DFT results

ωB97M-V//ωB97X-D3(BJ) predicts that the metathesis reaction GaF3 + AlH3 → GaHF2 + AlH2F in the gas phase has an Eckart tunneling correction factor for the highest transition state at 100 °C of 1, an Eckart tunneling correction factor for the highest transition state at 200 °C of 1, an Eckart tunneling correction factor for the highest transition state at 300 °C of 1 and an Eckart tunneling correction factor for the highest transition state at 400 °C of 1.
r²SCAN-D4/SMD//B3LYP-D4 with no outer waters and a literature proton hydration energy gives the aqueous half-reaction [Sn(OH)(H2O)5]³⁺ + 2 e⁻ ⇌ [Sn(OH)(H2O)3]⁺ + 2 H2O (remark: the same calculation in ωB97M-V/SMD missed its lab check; the method's mean absolute error on like measurements is 0.26 V) an E°_red (vs. SHE) of 0.85 V.
r²SCAN predicts that Si-for-Al substitution at the (101)[010] symmetric tilt grain boundary in the θ phase CuAl2 (most stable site, solute coverage of 1 atom per 0.92 nm²) (remark: a lower structure of the clean boundary exists) has a nearest Cu neighbor distance of the Si solute of 2.48 Å, a nearest Al neighbor distance of the Si solute of 2.53 Å, a Bader charge of solute Si of -0.72 e and a Voronoi cell volume of the Si solute of 15.3 Å^3.
rev-vdW-DF2 with HSE06 band edges predicts that C_i in hafnium dioxide (HfO2) in P42/nmc, No. 137 (each chemical potential set to the energy per atom of the pure element) (remark: a lower state may be missing; not checked against measurements) has a defect formation enthalpy with the Fermi energy at midgap of 4.32 eV and a lowest-formation-energy charge state at midgap of 4 e.
LAK ΔSCF on r²SCAN geometries predicts that a metal with a share of the trapped electrons at interstitial H (charge -1; with two electrons trapped on metals) in amorphous multicomponent oxide with In, Ga and Zn cations in a mole ratio of 5:1:6 (remark: not checked against measurements; a learned potential made the glass; most sites may ionize in a larger cell; some sites aren't minima in HSE06; most sites include a lasting rearrangement of the glass; most sites are probably less stable than at charge +1) has a dispersion (1 s.d.) of indium 3d core-level shifts among the 17 such sites occupied by indium of 0.18 eV and a dispersion (1 s.d.) of zinc 2p core-level shifts among the 7 such sites occupied by zinc of 0.33 eV.
optB88-vdW//rev-vdW-DF2 gives Al(CH3)F2 adsorbate on RuAl(100), Al-terminated (remark: the same calculation in rev-vdW-DF2 missed its lab check on binding energies) a G_ads (harmonic), 10 Pa, 200 °C of -1.11 eV, a G_ads (harmonic), 10 Pa, 300 °C of -0.83 eV and a G_ads (harmonic), 10 Pa, 400 °C of -0.55 eV.
r²SCAN ΔSCF on HSE06 geometries predicts that a Ge atom (bonded to 3 Si at 2.35 to 2.38 Å and 1 Ge at 2.42 Å; 3.8 Å from the defect's centre; 4.7 Å into the Si0.75Ge0.25 from the interface) at a Si vacancy (charge 0; 4.8 Å into the Si0.75Ge0.25 from the interface) in a stack of SiO2 on Si0.75Ge0.25(001) strained to Si (remark: atoms' shifts narrowly missed their lab check; one small model of the interface; the alloy is an ordered stand-in) has a Ge 2p BE shift vs. the same atom without the defect of -0.17 eV.
rev-vdW-DF2//r²SCAN+rVV10 gives a neutral Sn atom on Si's site in clean Si(001)-2×1, with its top layer of Sb (2.36 nm² cell) (remark: r2SCAN+rVV10 missed its lab check; includes a rearrangement of the surface) an energy of the atom in the third layer under a dimer row relative to the ninth layer of 0.14 eV.
rev-vdW-DF2 predicts that CH3 adlayer on the Mo(321) surface (in-plane cell area 1.11 nm²) has an adsorption energy per adsorbate averaged over the adlayer, 10.8 per square nanometre, negative if bound of -2.17 eV.
r²SCAN gives a Zn atom (bonded to 4 O; 3.95 Å from the defect) at an O vacancy holding one H (charge +1; as H on metal; the missing O was bonded to 2 In, 1 Ga and 1 Zn; nearest metals Zn at 2.1 Å, Ga at 2.2 Å, In at 2.6 Å, In at 2.7 Å and Ga at 3.3 Å) in InGaZnO4 in a low-density amorphous state at 4.75 g/cm³ (remark: not checked against measurements; a learned potential made the glass; without the cell's charged background, about 0.2 eV higher per unit of positive charge; with the core hole its sign may differ) an initial-state contribution to the Zn 1s binding energy shift from the average over Zn atoms in the defect-free film of -0.15 eV and an initial-state zinc 1s core-electron binding energy minus that of the same atom without the defect of 0.08 eV.
r²SCAN predicts that Ir_Si in cobalt monosilicide (CoSi) in P213, No. 198 (remark: not checked against measurements; it's magnetic in only some functionals) has a defect formation energy relative to the lowest-energy Ir site at the Co-rich limit where a native defect becomes spontaneous of 0.82 eV, a defect formation energy relative to the lowest-energy Ir site at the Si-rich limit where a native defect becomes spontaneous of 4.18 eV and a relative formation energy of Ir (most stable site = 0) at chemical potentials midway between the two limits of 2.50 eV.
r²SCAN gives antipolar orthorhombic (Pbca) Hf0.5Zr0.5O2 with B on 6.25% of the cation sites and compensating vacancies on 1.56% of the O sites (stress-free, one quasi-random Hf15Zr15B2O63 cell) (remark: not checked against measurements) a smallest pseudocubic lattice constant of 5.060 Å, a median of the three pseudocubic lattice parameters of 5.062 Å and a length of the longest pseudocubic cell edge of 5.233 Å.
RPBE ΔSCF on r²SCAN+rVV10 geometries gives an N atom (bonded to H, C and N, and to Ru of the surface) of intact adsorbed benzotriazole on bare Ru(0001) (coverage 0.99 per nm²) (remark: its lab check passed, but had no case like this) a N 1s binding energy (referenced to the Fermi level, calibrated to one measured line) of 400.38 eV.
r²SCAN+rVV10 on rescaled rev-vdW-DF2 geometries predicts that In-doped Pd(111) (one substitutional dopant, site 4.5 Å below the surface) (remark: the same calculation in rev-vdW-DF2 missed its lab check on pure metals) has a ΔE for host + InH3(g) → host with In in place of one Pd + 3/2 H2(g) + Pd(s) of -4.22 eV.
r²SCAN+rVV10 gives substitutional Ta at the Mo site in a freestanding 2H-MoS2 monolayer under a tensile biaxial strain of 2% (remark: not checked against measurements) an E_form (neutral) relative to body-centered cubic Ta and Mo of -0.68 eV.
LC-ωPBE-D3(BJ)/SMD//B3LYP-D4 gives the aqueous cleavage of the B-O bond of B(OH)2-OSi(OH)3 (a cluster model of borosilicate glass) by water (helped by H2SO4) (3 further explicit waters, etchant at 1 mol/L, its parts already together, an alternative to the lowest path found, associative path) (remark: this method missed its lab check) a ΔG‡ at 25 °C (maximum rise in G from the reactants or any prior minimum) of 58.0 kJ/mol.
HSE06 on r²SCAN geometries predicts that an O atom (bonded to 2 In and 1 Ga; 3.21 Å from the defect) at an O vacancy (charge +2; the missing O was bonded to 2 In and 1 Ga; nearest metals Ga at 2.5 Å, In at 2.5 Å, In at 2.6 Å, Ga at 2.7 Å and In at 3.4 Å) in amorphous indium-gallium oxide (1:1 In:Ga) (remark: such values missed their lab check; a learned potential made the glass) has a ¹⁷O C_Q of 6.25 MHz.
ωB97M-V//ωB97X-D3(BJ) gives the gas-phase dissociation GeMe3(OAc)⁺ → GeMe2(OAc) + CH3⁺ (remark: not checked against measurements) a ΔE of dissociation at 0 K of 4.42 eV.
r²SCAN gives a vacancy on As's site in cubic BAs in F-43m (charge +1) (remark: a lower structure may have been missed; this charge state may not be the stable one) a distance from the vacancy site to its 4 nearest B neighbors of 2.22 Å.
r²SCAN+rVV10 gives the reaction I* + H* → HI(g) (recombinative desorption) at the two atoms of one dimer (Si-I and Si-H) on Si(001)-(2×1) with no spectator adsorbates around the reaction site (A = 2.36 nm² per surface cell) (remark: this method missed its lab check on barriers; no saddle was found) an activation energy of 3.04 eV.
r²SCAN + T-matrix and Boltzmann transport predicts that K_In in cubic indium sesquioxide (In(S6) site, q = -2, without phonon-carrier scattering) (remark: this method missed its lab check on dopants that give free carriers; the defect's scattering is probably a little low; rough, as an atom is too loosely held to be harmonic) has a κ_L at 300 K with 1 × 10¹⁷ defects/cm³ of 13.4 W/(m·K), a phonon thermal conductivity at 300 K and a defect density of 1 × 10¹⁸ cm⁻³ of 13.4 W/(m·K), a lattice heat conductivity for 1 × 10¹⁹ defects per cubic centimeter at 300 K of 13.2 W/(m·K), a phonon thermal conductivity at 300 K and a defect density of 1 × 10²⁰ cm⁻³ of 11.7 W/(m·K) and a phonon thermal conductivity at 300 K and a defect density of 1 × 10²¹ cm⁻³ of 7.53 W/(m·K).
ωB97M(2)//PBE0-D3(BJ) gives the gas-phase reaction Mo(OMe)5 → MoH(OMe)4 + HCHO (remark: not checked against measurements) a molar enthalpy of reaction, Δ_rH_m, at 298 K of 198.7 kJ/mol.
optB88-vdW//rev-vdW-DF2 gives chain-C6(ad) → CCCCC(ad) + C(ad) on iridium (111) (chain-C6: a chain of bare carbon atoms) (remark: the same calculation in rev-vdW-DF2 missed its lab check) an activation barrier relative to the adsorbed reactant of 1.51 eV.
PW6B95-D3(BJ)//ωB97X-D3(BJ) predicts that the gas-phase reaction Hf(CH3O)3Cp + Si(O)(OSiH3)2 → Hf(OSi(OCH3)(OSiH3)2)(CH3O)2Cp (second reactant: a molecular model of a silanone, which is an Si=O; surface modeled: silica) (remark: not checked against measurements) has a H(products) − H(reactants) at 298 K of -340.1 kJ/mol.
RPBE gives interfacial Si at coincident Ru(0001)/w-AlN(000-1) (N-terminated) (0.76 nm² of interface per solute atom, surface cell ratio 4:3, relative rotation 30°, residual AlN strain 0.5% / 0.5%) (remark: the same calculation in r2SCAN missed its lab check; an idealized interface, with no sites tried inside the AlN; includes a transfer of charge that parted faces wouldn't have) a change in Griffith work of interfacial separation per solute atom (Rice-Wang, negative if embrittling), solute on the AlN fracture surface of -2.22 eV.
LDA on r²SCAN geometries predicts that the (111) CTB in zinc(II) selenide (ZnSe) in F-43m, No. 216 (ortho-twin) (remark: not checked against measurements) has a fault energy per unit area of 11.0 mJ/m².
r²SCAN+rVV10 gives rock-salt MgO with 1 Be for Mg in 16 formula units ((111) film clamped to the lattice of NbN, space group Cm) (remark: not checked against measurements) an effective co-ordination number of beryllium of 3, a largest Be displacement magnitude u_max from ideal positions of 0.85 Å and a largest O displacement magnitude u_max from ideal positions of 0.20 Å.
ωB97M-V//PBE0-D3(BJ) predicts that the gas-phase reaction RuO3 → RuO2 + O (remark: not checked against measurements; unsure, as CCSD(T) disagrees) has a 298 K enthalpy of reaction of 377.0 kJ/mol.
r²SCAN+rVV10 predicts that a freestanding (11-20)-oriented α-Ga2O3 (corundum structure, R-3c) film 4 cation layers thick (5.0 x 5.0 x 13.4 Å reference cell for hkl, uncovered surfaces) (remark: not checked against measurements; it may have no barrier to the lower form; only metastable; the k-mesh can miss a band edge) has an E_EA from the bulk CB edge on the high-vacuum-level side of the film of 5.16 eV and a depth of the bulk conduction band minimum below vacuum on the lower-vacuum-level side of 4.87 eV.
r²SCAN gives wurtzite Al0.75Sc0.25N with Zr on 6.25% of the cation sites and compensating vacancies on 2.08% of the cation sites ((0001) film at -1% biaxial strain, one quasi-random Al32Sc12Zr3N48 cell) (remark: not checked against measurements) a clamped static relative permittivity perpendicular to the c axis of 9.56 and a static relative permittivity ε_r along c at constant strain of 14.55.
LDA predicts that polar orthorhombic (Pca21) HfO2 with Ce on 3.12% of the cation sites (zero external stress, one Hf31CeO64 SQS supercell, one domain, index 1 for the long axis and 3 for the polar axis, pointing along P relative to fluorite) (remark: not checked against measurements) has a C44 of 95 GPa, a C55 of 99 GPa and a C66 of 140 GPa.
ωB97M-V//r²SCAN+rVV10 with a CCSD(T) cluster correction gives the reaction O-H* + SiMe3(NC4H8) → O-SiMe2(NC4H8)* + CH4 (first ligand exchange) on α-cristobalite SiO2(101) surface with a single-silanol density of 4.9 nm⁻² (A = 1.63 nm² per surface cell) (remark: not checked against measurements) an E_ads before reaction (negative = bound) of -1.02 eV, an E(separated products) − E(separated reactants) of -1.90 eV, an E(adsorbed products) − E(separated reactants), before desorption of -2.08 eV and an E_des of the gaseous product of 0.18 eV.